First-principles data

Formula  Symmetry  System  Functional  Remark  ⁷³Ge A-tensor principal component with the smallest absolute value [MHz]  Germanium-73 hyperfine tensor eigenvalue with the middle absolute value [MHz]  Largest-magnitude principal value of the ⁷³Ge hyperfine tensor [MHz]
zincblende Si$_{0.5}$Ge$_{0.5}$  -  H–vacancy complex (H$_\text{i}$–V$_\text{Si}$), an ordered alloy, charge -2, spin 1/2, about Cs symmetry, nucleus: Ge with 3 Si at 2.41 to 2.47 Å and 1 H at 2.69 Å, with the most spin, mean of 2 alike  DFT-HSE06  the isotropic part lacks core polarization  -190  -192  -217
diamond-cubic Ge  Fd-3m  N on Ge's site, at the measured lattice, charge 0, spin 1/2, about C3v symmetry, nucleus: Ge with 4 Ge at 2.45 to 2.48 Å, 4.21 Å from the atom with the most spin, mean of 3 alike  DFT-HSE06  probably depends on the cell's size; sensitive to the k-mesh; rough, as it's sensitive to the k-mesh; the isotropic part lacks core polarization  -2.70  -2.83  -4.29
tetragonal GeO$_2$  -  vacancy–F complex (V$_\text{Ge}$–F$_\text{O}$), charge -2, spin 1/2, about Cs symmetry, nucleus: Ge with 6 O at 1.86 to 1.91 Å, 1.91 Å from the atom with the most spin  DFT-HSE06  the isotropic part lacks core polarization  10.7  10.9  11.7
diamond cubic Si  Fd-3m  Ge on Si's site next to interstitial Si, charge -1, spin 1/2, about Cs symmetry, nucleus: Ge with 4 Si at 2.34 to 2.53 Å, part of the defect and with the most spin  DFT-HSE06  probably depends on the cell's size; sensitive to the k-mesh; the isotropic part lacks core polarization  7.61  7.81  -14.0